DFT results

amorphous oxide with a metal composition of In:Ga:Zn = 2:1:1, defectless by LAK on r²SCAN geometries (remark: such values missed their lab check, which had only other elements; a learned potential made the glass) => site- and sample-averaged magnitude of the quadrupolar coupling C_Q for ¹¹⁵In (8 quenched samples) 195 MHz, site-averaged absolute QCC (C_Q) of In-115, minimum among 8 quenched structures 181 MHz, mean absolute C_Q(¹¹⁵In), max. of 8 quenched samples 207 MHz, 1σ scatter of the mean quadrupole coupling constant magnitude C_Q of ¹¹⁵In over 8 quenched samples 9 MHz